At the r2SCAN level, As2KNiV (I-4m2, tetragonal) shows a separation of the two highest valence bands in the VBM spin channel of 0.00 eV.

At the r²SCAN+U level, F6FrGaNi (Imma, orthorhombic) shows a separation of the two highest valence bands in the VBM spin channel of 0.09 eV.

At the r2SCAN level, KCm(NH2)4 (C2/c, monoclinic) shows a separation of the two highest valence bands in the VBM spin channel of 0.06 eV.

According to r²SCAN+rVV10, NpSb2Te6Tl3 (C2/m, monoclinic) has a separation of the two highest valence bands in the VBM spin channel of 0.30 eV.